Calculated properties

AgCuHgGeS4 [I-4], uniaxially strained by -3% along [100], zero transverse strain
functional: GGA-PBEsol
remark: doubtful: the gap is so narrow that the bands may be crossed or inverted
calculated band-gap energy: 0.04 eV

Tl2NbO3F [I4mm], uniaxially strained by -1.5% along [100], zero transverse strain
functional: GGA-PBEsol
calculated band-gap energy: 1.68 eV